At the r²SCAN+D4 level, MoSeS (P-3m1) shows an exfoliation energy (E_exf) of 20.2 meV/Å², a monolayer ionization potential of 5.833 eV, a total magnetic moment per area of an isolated single layer of 0 μB per nm², a theoretical difference between the minimum direct gap and the fundamental band gap of the freestanding monolayer of 0.05 eV and a theoretical Eg(monolayer) − Eg(bulk) of 0.72 eV.

According to r²SCAN+rVV10, rhombohedral CdGa₄P₄S(112̄6) surface (R3m, rhombohedral) has a γ_surf of 1.06 J/m2.

According to r2SCAN, rhombohedral Sr₂NiSi (R3m, rhombohedral) has a modulus of elasticity in shear of 10 GPa and a Young's modulus (Y) of 27 GPa.

At the r2SCAN level, tetragonal UNi₈ (I4/mmm, tetragonal) shows a total magnetic moment per atom of 0.00 Bohr magnetons per atom.

At the r²SCAN+rVV10 level, CaIn2Se4 (R-3m) shows a total magnetic moment per atom of 0.00 Bohr magnetons per atom.

According to r2SCAN, monoclinic Fe₃NiSi (C2/m, monoclinic) (elements: metals) has an E_form of the lowest-energy stoichiometric antisite pair of 0.07 eV.

According to r2SCAN, Pr24Mg7Mo (P4/mmm) has a heat of formation of 0.04 eV/atom.

At the r2SCAN level, Sr3BiN (P63/mmc) shows a D_calc of 5.44 g/cc, an energy relative to competing phases of 15 meV atom⁻¹ and a cohesive energy Ec of 3.55 eV/atom.